Relaxed structures from a DFT study of adsorbed atomic O on the (110) surface of W (Im-3m); unreconstructed, with the step along [1-11], on the vicinal (5 4 -1) surface with terraces 11.6 Å wide, one O per 8.2 Å of step

They can include metastable forms, forms that only their symmetry keeps from distorting, and reference structures, such as a clean host or a free molecule. Many lattices were held, and may come from another functional.

A slab (1 O and 69 W atoms), relaxed in PBEsol with the first 33 atoms held:
70
Lattice="8.2008 0 0 0 11.8105 0 0 0 24.7" pbc="T T F"
W 0.911 7.592 5.492
W 3.645 7.592 5.492
W 6.378 7.592 5.492
W 1.822 10.123 5.979
W 4.556 10.123 5.979
W 7.29 10.123 5.979
W 0 0.844 6.466
W 2.734 0.844 6.466
W 5.467 0.844 6.466
W 0.911 3.374 6.954
W 3.645 3.374 6.954
W 6.378 3.374 6.954
W 1.822 5.905 7.441
W 4.556 5.905 7.441
W 7.29 5.905 7.441
W 0 8.436 7.928
W 2.734 8.436 7.928
W 5.467 8.436 7.928
W 0.911 10.967 8.415
W 3.645 10.967 8.415
W 6.378 10.967 8.415
W 1.822 1.687 8.902
W 4.556 1.687 8.902
W 7.29 1.687 8.902
W 0 4.218 9.389
W 2.734 4.218 9.389
W 5.467 4.218 9.389
W 0.911 6.749 9.876
W 3.645 6.749 9.876
W 6.378 6.749 9.876
W 1.822 9.28 10.363
W 4.556 9.28 10.363
W 7.29 9.28 10.363
W 0.003 0.001 10.839
W 2.737 0.001 10.84
W 5.473 0.001 10.839
W 0.9 2.541 11.316
W 3.634 2.541 11.317
W 6.369 2.539 11.314
W 1.781 5.083 11.849
W 4.516 5.084 11.841
W 7.261 5.083 11.846
W 2.697 7.598 12.336
W 5.433 7.604 12.332
W 8.163 7.601 12.338
W 0.898 10.126 12.797
W 3.643 10.129 12.78
W 6.361 10.12 12.783
W 1.826 0.84 13.263
W 4.557 0.838 13.269
W 7.292 0.832 13.269
W 5.445 3.359 13.747
W 2.705 3.379 13.753
W 8.176 3.368 13.757
W 3.612 5.92 14.3
W 6.305 5.886 14.292
W 0.873 5.928 14.384
W 4.571 8.446 14.675
W 7.288 8.415 14.727
W 1.885 8.515 14.686
W 5.455 10.959 15.149
W 8.187 11.003 15.144
W 2.723 10.989 15.157
W 6.406 1.647 15.619
W 0.949 1.656 15.618
W 3.682 1.661 15.619
O 0.558 7.473 15.769
W 1.856 4.084 16.042
W 4.594 4.11 16.024
W 7.313 4.085 16.036

A slab (1 O and 69 W atoms), relaxed in PBEsol with the first 33 atoms held:
70
Lattice="8.2008 0 0 0 11.8105 0 0 0 24.7" pbc="T T F"
W 0.911 7.592 5.492
W 3.645 7.592 5.492
W 6.378 7.592 5.492
W 1.822 10.123 5.979
W 4.556 10.123 5.979
W 7.29 10.123 5.979
W 0 0.844 6.466
W 2.734 0.844 6.466
W 5.467 0.844 6.466
W 0.911 3.374 6.954
W 3.645 3.374 6.954
W 6.378 3.374 6.954
W 1.822 5.905 7.441
W 4.556 5.905 7.441
W 7.29 5.905 7.441
W 0 8.436 7.928
W 2.734 8.436 7.928
W 5.467 8.436 7.928
W 0.911 10.967 8.415
W 3.645 10.967 8.415
W 6.378 10.967 8.415
W 1.822 1.687 8.902
W 4.556 1.687 8.902
W 7.29 1.687 8.902
W 0 4.218 9.389
W 2.734 4.218 9.389
W 5.467 4.218 9.389
W 0.911 6.749 9.876
W 3.645 6.749 9.876
W 6.378 6.749 9.876
W 1.822 9.28 10.363
W 4.556 9.28 10.363
W 7.29 9.28 10.363
W 0.002 0 10.841
W 2.737 0.002 10.842
W 5.467 11.809 10.842
W 0.903 2.541 11.318
W 3.636 2.543 11.317
W 6.369 2.538 11.315
W 4.524 5.089 11.849
W 7.255 5.081 11.84
W 1.794 5.087 11.854
W 2.701 7.605 12.336
W 5.435 7.594 12.325
W 8.178 7.606 12.333
W 0.908 10.136 12.781
W 3.631 10.125 12.802
W 6.374 10.121 12.792
W 1.827 0.844 13.273
W 4.559 0.84 13.274
W 7.291 0.835 13.27
W 5.454 3.375 13.749
W 2.723 3.379 13.76
W 8.187 3.368 13.752
W 0.831 5.915 14.278
W 3.645 5.935 14.347
W 6.357 5.928 14.317
W 1.855 8.442 14.745
W 4.623 8.502 14.663
W 7.3 8.476 14.656
W 0.008 10.977 15.15
W 2.726 10.973 15.161
W 5.463 11.001 15.172
W 0.958 1.664 15.637
W 3.678 1.652 15.628
W 6.412 1.651 15.62
O 2.147 6.669 15.707
W 1.878 4.103 16.026
W 4.647 4.077 16.042
W 7.338 4.093 16.034

A slab (1 O and 69 W atoms), relaxed in PBEsol with the first 33 atoms held:
70
Lattice="8.2008 0 0 0 11.8105 0 0 0 24.7" pbc="T T F"
W 0.911 7.592 5.492
W 3.645 7.592 5.492
W 6.378 7.592 5.492
W 1.822 10.123 5.979
W 4.556 10.123 5.979
W 7.29 10.123 5.979
W 0 0.844 6.466
W 2.734 0.844 6.466
W 5.467 0.844 6.466
W 0.911 3.374 6.954
W 3.645 3.374 6.954
W 6.378 3.374 6.954
W 1.822 5.905 7.441
W 4.556 5.905 7.441
W 7.29 5.905 7.441
W 0 8.436 7.928
W 2.734 8.436 7.928
W 5.467 8.436 7.928
W 0.911 10.967 8.415
W 3.645 10.967 8.415
W 6.378 10.967 8.415
W 1.822 1.687 8.902
W 4.556 1.687 8.902
W 7.29 1.687 8.902
W 0 4.218 9.389
W 2.734 4.218 9.389
W 5.467 4.218 9.389
W 0.911 6.749 9.876
W 3.645 6.749 9.876
W 6.378 6.749 9.876
W 1.822 9.28 10.363
W 4.556 9.28 10.363
W 7.29 9.28 10.363
W 8.2 -0.001 10.844
W 2.73 11.809 10.843
W 5.462 11.809 10.845
W 0.904 2.537 11.322
W 3.636 2.538 11.319
W 6.371 2.539 11.316
W 1.791 5.081 11.844
W 4.521 5.079 11.843
W 7.255 5.08 11.838
W 2.701 7.598 12.328
W 5.429 7.597 12.327
W 8.166 7.593 12.325
W 0.9 10.12 12.795
W 3.636 10.122 12.8
W 6.368 10.119 12.799
W 1.831 0.837 13.285
W 4.568 0.84 13.264
W 7.291 0.838 13.268
W 2.733 3.366 13.769
W 5.462 3.367 13.753
W 8.2 3.378 13.762
W 0.897 5.945 14.307
W 3.61 5.938 14.305
W 6.355 5.93 14.3
W 7.294 8.443 14.673
W 1.82 8.451 14.673
W 4.563 8.456 14.673
W 2.725 10.975 15.142
W 5.454 10.998 15.159
W 8.189 10.982 15.158
W 0.89 1.625 15.646
W 6.402 1.673 15.618
W 3.691 1.669 15.68
W 4.687 4.187 16.012
W 7.376 4.157 16.024
W 1.906 4.125 16.065
O 2.253 2.301 17.002

A slab (1 O and 69 W atoms), relaxed in PBEsol with the first 33 atoms held:
70
Lattice="8.2008 0 0 0 11.8105 0 0 0 24.7" pbc="T T F"
W 0.911 7.592 5.492
W 3.645 7.592 5.492
W 6.378 7.592 5.492
W 1.822 10.123 5.979
W 4.556 10.123 5.979
W 7.29 10.123 5.979
W 0 0.844 6.466
W 2.734 0.844 6.466
W 5.467 0.844 6.466
W 0.911 3.374 6.954
W 3.645 3.374 6.954
W 6.378 3.374 6.954
W 1.822 5.905 7.441
W 4.556 5.905 7.441
W 7.29 5.905 7.441
W 0 8.436 7.928
W 2.734 8.436 7.928
W 5.467 8.436 7.928
W 0.911 10.967 8.415
W 3.645 10.967 8.415
W 6.378 10.967 8.415
W 1.822 1.687 8.902
W 4.556 1.687 8.902
W 7.29 1.687 8.902
W 0 4.218 9.389
W 2.734 4.218 9.389
W 5.467 4.218 9.389
W 0.911 6.749 9.876
W 3.645 6.749 9.876
W 6.378 6.749 9.876
W 1.822 9.28 10.363
W 4.556 9.28 10.363
W 7.29 9.28 10.363
W 2.733 0.002 10.846
W 5.466 -0.001 10.845
W 8.198 11.808 10.843
W 0.9 2.537 11.319
W 3.635 2.54 11.314
W 6.369 2.534 11.32
W 1.79 5.082 11.847
W 4.526 5.082 11.84
W 7.256 5.081 11.846
W 2.697 7.597 12.324
W 5.435 7.596 12.322
W 8.163 7.593 12.328
W 0.899 10.118 12.797
W 3.633 10.121 12.799
W 6.367 10.115 12.799
W 1.809 0.827 13.273
W 4.55 0.833 13.273
W 7.293 0.83 13.275
W 2.73 3.362 13.747
W 5.454 3.378 13.744
W 8.193 3.361 13.764
W 0.889 5.917 14.312
W 3.622 5.941 14.301
W 6.349 5.919 14.321
W 7.288 8.443 14.672
W 1.824 8.451 14.672
W 4.562 8.451 14.677
W 2.696 10.982 15.166
W 5.433 10.956 15.167
W 8.181 10.985 15.17
W 6.346 1.618 15.596
W 3.657 1.661 15.597
W 0.909 1.66 15.682
W 4.626 4.13 16.021
W 7.308 4.055 16.049
W 1.987 4.184 16.028
O 0.613 3.2 17.13

A slab (1 O and 69 W atoms), relaxed in PBEsol with the first 33 atoms held:
70
Lattice="8.2008 0 0 0 11.8105 0 0 0 24.7" pbc="T T F"
W 0.911 7.592 5.492
W 3.645 7.592 5.492
W 6.378 7.592 5.492
W 1.822 10.123 5.979
W 4.556 10.123 5.979
W 7.29 10.123 5.979
W 0 0.844 6.466
W 2.734 0.844 6.466
W 5.467 0.844 6.466
W 0.911 3.374 6.954
W 3.645 3.374 6.954
W 6.378 3.374 6.954
W 1.822 5.905 7.441
W 4.556 5.905 7.441
W 7.29 5.905 7.441
W 0 8.436 7.928
W 2.734 8.436 7.928
W 5.467 8.436 7.928
W 0.911 10.967 8.415
W 3.645 10.967 8.415
W 6.378 10.967 8.415
W 1.822 1.687 8.902
W 4.556 1.687 8.902
W 7.29 1.687 8.902
W 0 4.218 9.389
W 2.734 4.218 9.389
W 5.467 4.218 9.389
W 0.911 6.749 9.876
W 3.645 6.749 9.876
W 6.378 6.749 9.876
W 1.822 9.28 10.363
W 4.556 9.28 10.363
W 7.29 9.28 10.363
W 0.001 0.003 10.843
W 2.734 0.001 10.84
W 5.469 0.003 10.842
W 0.902 2.545 11.319
W 3.636 2.539 11.317
W 6.371 2.543 11.319
W 4.519 5.087 11.842
W 7.263 5.087 11.843
W 1.781 5.094 11.858
W 2.687 7.596 12.33
W 5.423 7.606 12.32
W 8.16 7.6 12.329
W 0.9 10.127 12.793
W 3.635 10.125 12.792
W 6.372 10.121 12.792
W 1.827 0.842 13.273
W 4.562 0.833 13.267
W 7.291 0.843 13.276
W 2.74 3.372 13.739
W 5.458 3.369 13.754
W 8.196 3.379 13.759
W 3.611 5.917 14.312
W 6.315 5.944 14.277
W 0.883 5.961 14.377
W 1.817 8.477 14.667
W 4.552 8.46 14.669
W 7.273 8.468 14.663
W 2.723 10.983 15.162
W 5.466 10.986 15.162
W 8.185 10.982 15.165
W 3.683 1.646 15.624
W 0.951 1.663 15.616
W 6.399 1.665 15.635
W 4.632 4.104 16.046
W 7.309 4.174 16.003
W 1.999 4.058 16.08
O 0.609 5.408 16.518

A slab (1 O and 69 W atoms), relaxed in PBEsol with the first 33 atoms held:
70
Lattice="8.2008 0 0 0 11.8105 0 0 0 24.7" pbc="T T F"
W 0.911 7.592 5.492
W 3.645 7.592 5.492
W 6.378 7.592 5.492
W 1.822 10.123 5.979
W 4.556 10.123 5.979
W 7.29 10.123 5.979
W 0 0.844 6.466
W 2.734 0.844 6.466
W 5.467 0.844 6.466
W 0.911 3.374 6.954
W 3.645 3.374 6.954
W 6.378 3.374 6.954
W 1.822 5.905 7.441
W 4.556 5.905 7.441
W 7.29 5.905 7.441
W 0 8.436 7.928
W 2.734 8.436 7.928
W 5.467 8.436 7.928
W 0.911 10.967 8.415
W 3.645 10.967 8.415
W 6.378 10.967 8.415
W 1.822 1.687 8.902
W 4.556 1.687 8.902
W 7.29 1.687 8.902
W 0 4.218 9.389
W 2.734 4.218 9.389
W 5.467 4.218 9.389
W 0.911 6.749 9.876
W 3.645 6.749 9.876
W 6.378 6.749 9.876
W 1.822 9.28 10.363
W 4.556 9.28 10.363
W 7.29 9.28 10.363
W 0 0.003 10.843
W 2.734 0.001 10.844
W 5.468 0.001 10.842
W 0.899 2.541 11.324
W 3.628 2.54 11.32
W 6.362 2.543 11.325
W 1.791 5.08 11.845
W 4.529 5.085 11.842
W 7.265 5.089 11.842
W 2.701 7.599 12.321
W 5.437 7.599 12.324
W 8.169 7.6 12.326
W 0.906 10.124 12.795
W 3.639 10.121 12.795
W 6.374 10.128 12.799
W 1.821 0.841 13.273
W 4.558 0.838 13.276
W 7.295 0.836 13.275
W 5.483 3.372 13.732
W 2.737 3.378 13.768
W 8.194 3.379 13.76
W 0.896 5.914 14.321
W 3.636 5.91 14.272
W 6.354 5.905 14.31
W 4.573 8.446 14.659
W 1.839 8.45 14.667
W 7.305 8.451 14.669
W 2.719 10.968 15.159
W 5.459 10.985 15.159
W 8.196 10.978 15.167
W 0.932 1.672 15.617
W 3.672 1.665 15.583
W 6.394 1.688 15.609
W 7.32 4.131 16.044
W 1.851 4.141 16.115
W 4.589 4.156 16.126
O 3.233 4.582 17.421

A slab (1 O and 69 W atoms), relaxed in PBEsol with the first 33 atoms held:
70
Lattice="8.2008 0 0 0 11.8105 0 0 0 24.7" pbc="T T F"
W 0.911 7.592 5.492
W 3.645 7.592 5.492
W 6.378 7.592 5.492
W 1.822 10.123 5.979
W 4.556 10.123 5.979
W 7.29 10.123 5.979
W 0 0.844 6.466
W 2.734 0.844 6.466
W 5.467 0.844 6.466
W 0.911 3.374 6.954
W 3.645 3.374 6.954
W 6.378 3.374 6.954
W 1.822 5.905 7.441
W 4.556 5.905 7.441
W 7.29 5.905 7.441
W 0 8.436 7.928
W 2.734 8.436 7.928
W 5.467 8.436 7.928
W 0.911 10.967 8.415
W 3.645 10.967 8.415
W 6.378 10.967 8.415
W 1.822 1.687 8.902
W 4.556 1.687 8.902
W 7.29 1.687 8.902
W 0 4.218 9.389
W 2.734 4.218 9.389
W 5.467 4.218 9.389
W 0.911 6.749 9.876
W 3.645 6.749 9.876
W 6.378 6.749 9.876
W 1.822 9.28 10.363
W 4.556 9.28 10.363
W 7.29 9.28 10.363
W 2.731 11.806 10.847
W 5.463 11.806 10.841
W 8.199 11.809 10.843
W 0.902 2.537 11.315
W 3.634 2.535 11.318
W 6.37 2.534 11.316
W 1.784 5.077 11.841
W 4.518 5.078 11.842
W 7.252 5.079 11.841
W 2.691 7.59 12.317
W 5.423 7.597 12.324
W 8.167 7.594 12.328
W 0.895 10.117 12.808
W 3.624 10.113 12.806
W 6.367 10.125 12.8
W 1.815 0.834 13.282
W 4.554 0.838 13.268
W 7.278 0.836 13.261
W 2.712 3.375 13.755
W 5.444 3.37 13.757
W 8.177 3.364 13.754
W 0.875 5.932 14.303
W 3.6 5.931 14.294
W 6.343 5.909 14.3
W 7.224 8.404 14.645
W 1.8 8.431 14.738
W 4.541 8.446 14.665
W 8.188 10.949 15.226
W 2.764 11.002 15.186
W 5.455 10.976 15.161
W 6.399 1.635 15.61
W 0.936 1.674 15.6
W 3.664 1.656 15.623
W 1.876 4.135 16.027
W 4.606 4.123 16.028
W 7.334 4.109 16.026
O 1.401 9.84 16.197
